Calculated properties

crystal, symmetry, functional, calculated electronic band gap [eV]
Al3In2As2Sb3, Cm, CAM-B3LYP, 3.90